When CaCu2Al2 (I4/mmm, No. 139) is calculated with DFT (r2SCAN) (remark: doubtful), the density of electronic states g(E) within roughly 0.2 eV on either side of the Fermi level is 0.424 states/eV per atom.
We ran hybrid DFT (HSE06) on a (10-10)-oriented surface of NiAs-type AlP (9.3 Å thick film) and found that its density of electronic states g(E) within roughly 0.2 eV on either side of the Fermi level is 0.097 states/eV per atom.
When the (110) surface of RhBi2 (P-1) (9.7 Å film) is calculated with r²SCAN+SOC, the CBM depth below vacuum is 4.05 eV.
We ran AM05 on a (001)-oriented surface of GeTe (P4/m, No. 83) (9.9 Å thick film) and found that its E_vac − E_VBM is 4.78 eV.
When Nb2Pt2S4Te3Se (P1, No. 1) is calculated with GAM (remark: doubtful: it includes the strain energy of another functional's geometry), the E_f is -0.18 eV atom⁻¹.
When CaMgNi3O8 (Cm) is calculated with hybrid DFT (HSE06), the atomic volume is 10.3 Å3/atom.
We ran r²SCAN+D4 on a Te_i^0 center in Zn8SSeTe6 (Pmm2, No. 25) (32 atoms per supercell, pure elements as reference) and found that its E_f is 2.14 eV.
We ran DFT-PBEsol on a (010)-oriented surface of Ag3O4 (P21/c, No. 14) (4.6 Å thick film) and found that its γ_surf is 1.04 J/m2.
We ran DSH on a neutral Zn vacancy in Zn3Ga2Se6 (R3) (44-atom cell) and found that its computed widest DOS gap near the Fermi level EF is 2.027 eV and its computed energy separation between the highest filled and lowest empty states is 2.027 eV.
When the (10-10) surface of BaCa3Pd (P63/mmc) (21.1 Å film) is calculated with hybrid DFT (HSE06), the computed band gap is 0.00 eV.
When the (11-20) surface of Ga3AlP3Sb (R3m) (9.9 Å film) is calculated with mBEEF, the CBM depth below vacuum is 4.34 eV.
We ran mBJ on ScNbCo2Sb2 (Pmn21, No. 31) and found that its computed widest DOS gap near the Fermi level EF is 0.832 eV and its computed energy separation between the highest filled and lowest empty states is 0.832 eV.
When a thin (101)-oriented layer of Lu2BiO2 (thickness: approx. 7 Å, indexing: ordered cell) is calculated with DFT-PBEsol (remark: doubtful), the work function φ is 2.90 eV.
When MgRh2Si (Fm-3m, No. 225) is calculated with SCAN, the density of electronic states g(E) within roughly 0.4 eV on either side of the Fermi level is 0.319 states/eV per atom.
When Ba3Zn2NiO6 (C2, No. 5) is calculated with LDA+U, the directionally averaged hole effective mass (harmonic mean) is 1.828 m_e and the largest atomic spin magnetic moment is 1.650 μB.
We ran hybrid DFT (HSE06) on the (010) surface of Y2S2Se (Immm) (10.7 Å film) and found that its E_vac − E_VBM is 6.33 eV.
We ran DFT (r2SCAN) on a Cd_Ag center in Sr2Ir3AgSn4 (P-4m2, No. 115) (1 out of 4) and found that its length of lattice vector a is 4.592 Å, its lattice constant c is 10.93 Å, its ⟨dNN⟩ (dopant site, 4-fold coordination) is 2.779 Å and its volume change per atom is 0.343 %.
We ran DFT-PBEsol on a P_O center (next to 6 La) in La3CdO4 (Pm-3m, No. 221) (x_P = 6.25%) and found that its density of electronic states g(E) within roughly 0.4 eV on either side of the Fermi level is 0.358 states/eV per atom.
When NaAlI4 (I-4, No. 82) is calculated with PBEsol+D3(BJ) (remark: doubtful: it includes the strain energy of another functional's geometry), the E_f is -1.15 eV atom⁻¹.
When the (001) surface of MgZrCo (Cmcm) (11.9 Å film) is calculated with DFT (r2SCAN), the work function φ is 3.70 eV.
When a (100)-oriented surface of Mn2Ga5 (P4/mbm, No. 127) (4.3 Å thick film) is calculated with r²SCAN+rVV10 (remark: doubtful), the degree of spin polarisation around EF is -10.67 %.
We ran hybrid DFT (HSE06) on a (100) film of La2Ru2Ga2C (about 13 Å thick (on the ordered crystal's own axes)) and found that its work function φ is 3.59 eV.
We ran PET-OMat-S (machine-learned potential) on Cs2TlAs (P21/m, No. 11) and found that its E_f is -0.33 eV atom⁻¹.
We ran r²SCAN+D3(BJ) on W substituting for Mo (next to 6 Se) in Mo3VSe6Te2 (Cm) (1 in 6) and found that its density of electronic states g(E) within roughly 0.4 eV on either side of the Fermi level is 0.443 states/eV per atom.
When an Al_Zn center in Ba4AgZn (P4/mmm, No. 123) (1 out of 4) is calculated with r²SCAN+SOC (remark: doubtful: it includes the strain energy of another functional's geometry), the substitution energy E_sub is 0.06 eV.
We ran hybrid DFT (HSE06) on a V_In^0 center (site 1 of 5) in Mg3AgIn12 (P4/mmm, No. 123) (32 atoms per supercell, pure elements as reference) (remark: doubtful: it includes the strain energy of another functional's geometry) and found that its E_f is 0.43 eV.
We ran HSE12 on a (110)-oriented surface of Zr5In3 (Fmmm, No. 69) (12.7 Å thick film) (remark: doubtful: it includes the strain energy of another functional's geometry) and found that its γ_surf is 1.51 J/m2.
When MgYAu4Zn2 (R-3m, No. 166) is calculated with MACE-MPA-0 (machine-learned potential), the E_f is -0.53 eV atom⁻¹.
When SrRuSi3 (I4mm, No. 107) is calculated with DFT-PBEsol, the minimum optical phonon frequency ω_min at the Γ point (imaginary modes negative) is 141.1 cm⁻¹.
When IrPTe (Pca21, No. 29) is calculated with DFT (r2SCAN), the effective mass of electrons is 0.61 m_e.
We ran DFT-PBEsol on a (110)-oriented surface of Mo5Pt4 (I4/mmm, No. 139) (5.9 Å thick film) and found that its γ_surf is 2.47 J/m2.
We ran PET-OMat-S (machine-learned potential) on Mo4CoNi3Ge4 (Pm, No. 6) and found that its E_f is -0.18 eV atom⁻¹.